Crystal	Case	Functional	Remark	Thermochemical threshold energy at 0 K [eV]
reaction CHF=CF(g) + e⁻ → C2F2(g) + H⁺(g) + 2e⁻	parent molecule: 1,2-difluorovinyl radical	ωB97M-V//ωB97X-D3(BJ)	not checked against measurements	16.12
the gas-phase dissociative ionization e⁻ + MoO2MeCl → MoO2Cl⁺ + CH3 + 2 e⁻	-	B2GP-PLYP-D3(BJ)//ωB97X-D3(BJ)	not checked against measurements	12.11
gas-phase reaction e + RhI(CO)3 → CO⁺ + RhI(CO)2 + 2e	-	ωB97M-V//ωB97X-D3(BJ)	not checked against measurements	15.61
electron-induced loss of a singly charged oxygen cation from gas-phase PtOBr leaving neutral PtBr and 2 free electrons	-	PBE0-D3(BJ)//ωB97X-D3(BJ)	not checked against measurements; a ground state's spin is unsure	17.71
gas-phase dissociative electron attachment e⁻ + Al(SiMe3)Cl2 → AlCl2 + SiMe3⁻	-	B2GP-PLYP-D3(BJ)//ωB97X-D3(BJ)	not checked against measurements	2.29
ionizing collision of an electron with a free BN molecule yielding N + B⁺ + 2e	parent molecule: boron mononitride	B2GP-PLYP-D3(BJ)//ωB97X-D3(BJ)	not checked against measurements	12.94
gas-phase dissociative ionization e⁻ + Zr(MeCp)Me → ZrMe⁺ + MeCp + 2 e⁻	-	B2GP-PLYP-D3(BJ)//ωB97X-D3(BJ)	not checked against measurements	10.79
electron-induced heterolytic cleavage HfHCl2 → HfCl2⁺ + H⁻ in the gas phase	-	PBE0-D3(BJ)//ωB97X-D3(BJ)	not checked against measurements	9.83